Simulation summary

[HSE06 hybrid DFT] L12 NbRu3, Pd substituting for Nb, 1 out of 8: density of states within about 0.4 eV of the Fermi level = 0.819 states/eV per atom
[r2SCAN meta-GGA] ClKMoO5P(100) slab (P4/nmm, #129), film thickness 9.7 Å: electron affinity = 4.43 eV